Formula & Space group & Functional & Remark & Energy of mixing from Mg2Ge and Zn2Ge in the Fm-3m structure [meV/atom] \\
\hline
MgZn7Ge4 & P-43m & PET-OMAD-S (machine-learned potential) & doubtful: the cell and its end members may not have kept one structure & 0.022 \\
Mg3Zn5Ge4 & P-43m & r²SCAN-L & doubtful: the cell and its end members may not have kept one structure & -13.11 \\